According to r2SCAN+rVV10 shifted to the HSE06 gap, K3NaNp2Se6 (C2/m) has a refractive index at 589 nm (perpendicular to the ab plane) of 2.26, a refractive index at 589 nm (at 21° from b) of 2.50 and a refractive index at 589 nm (at 21° from a) of 2.53.
According to r2SCAN+U+rVV10 shifted to the HSE06 gap, BaAg2MnBr8 (P-1) has a refractive index at 589 nm (at 34° from a) of 1.19, a refractive index at 589 nm (at 46° from c) of 1.63 and a refractive index at 589 nm (at 35° from b) of 2.66.
At the r2SCAN shifted to the HSE06 gap level, AgCrZrS4 (P2/m) shows a refractive index at 589 nm (nearly perpendicular to the ab plane) of 3.43, a refractive index at 589 nm (at 4° from a) of 3.84 and a refractive index at 589 nm (along b) of 3.86.
According to r2SCAN+rVV10 shifted to the HSE06 gap, As2Te3O11 (P-1) has a refractive index at 589 nm (at 51° from b) of 1.90, a refractive index at 589 nm (at 39° from c) of 2.12 and a refractive index at 589 nm (at 21° from a) of 2.13.
According to r2SCAN shifted to the HSE06 gap, Rb2Zn5As4 (Cmcm) has a refractive index at 589 nm (along a) of 4.17, a refractive index at 589 nm (along b) of 4.47 and a refractive index at 589 nm (along c) of 4.21.
At the r2SCAN+rVV10 shifted to the HSE06 gap level, C2H6O (Pc) shows a refractive index at 589 nm (at 25° from a) of 1.51, a refractive index at 589 nm (along b) of 1.52 and a refractive index at 589 nm (at 11° from c) of 1.52.
According to r2SCAN+U+rVV10 shifted to the HSE06 gap, Tl2VBrCl5 (Imm2) has a refractive index at 589 nm (along a) of 2.54, a refractive index at 589 nm (along b) of 2.45 and a refractive index at 589 nm (along c) of 2.43.
At the r2SCAN shifted to the HSE06 gap level, Na4Mg(SCN)6 (P-31c) shows a refractive index at 589 nm (across c) of 1.93 and a refractive index at 589 nm (along c) of 1.63.
At the r2SCAN+U shifted to the HSE06 gap level, PrFeGe2O7 (P21/c) shows a refractive index at 589 nm (at 53° from a) of 1.89, a refractive index at 589 nm (at 25° from c) of 1.93 and a refractive index at 589 nm (along b) of 2.00.
At the r2SCAN shifted to the HSE06 gap level, ZnB3O4(OH)3 (P21/c) shows a refractive index at 589 nm (along b) of 1.58, a refractive index at 589 nm (at 53° from a) of 1.58 and a refractive index at 589 nm (at 21° from c) of 1.61.
According to r2SCAN shifted to the HSE06 gap, Cs2MnGaH6 (P-3m1) has a refractive index at 589 nm (across c) of 1.94 and a refractive index at 589 nm (along c) of 2.23.
At the r2SCAN shifted to the HSE06 gap level, Ac2NHTe (I-4m2) shows a refractive index at 589 nm (across c) of 2.84 and a refractive index at 589 nm (along c) of 2.82.